Calculated properties

crystal & symmetry & system & theory & remark & result \\
\hline
TiGeO$_4$ & Cmmm & (010) surface plane, slab thickness = 16.3 Å & revPBE & doubtful: it includes the strain energy of another functional's geometry & surface energy 0.68 J/m2 \\
L10 NiZn & P4/mmm & (110) surface, 7.7 Å film & PBE & - & average nearest-neighbor distance ⟨d$_{NN}$⟩ 2.489 Å; geometric slab thickness excluding atomic radii 5.930 Å; minimum interatomic distance 2.448 Å \\
HgLi & R$\bar{3}$m & V$_{Hg}^{0}$, Li-rich environment, 32 atoms per supercell & MACE-MPA-0 (machine-learned potential) & doubtful: it relaxed to a cell whose proportions differ from the given one's by over 8% & defect formation energy 0.14 eV \\
AlCu & P-6m2 & (11-20) surface, 4.1 Å film & EAM (force field) & - & surface energy 1.47 J/m2 \\
Hf2Zr2CN3 & R-3m & - & PBE & - & DOS near E$_F$ (about ±0.4 eV) 0.289 states/eV per atom \\
Al$_3$As$_2$Sb & P3m1 & (11$\bar{2}$0) surface plane, slab thickness = 6.2 Å & r2SCAN & - & calculated direct band gap 0.480 eV \\
Ge2Sb2Te5 & P-1 & (110) surface, 10.1 Å film & PBE & - & CBM depth below vacuum 4.38 eV \\
Mg3CdZn2O6 & P3m1 & neutral Mg vacancy (site 2 of 3), 36-atom cell, from the pure elements & SevenNet-l3i5 (machine-learned potential) & - & defect formation energy 8.03 eV \\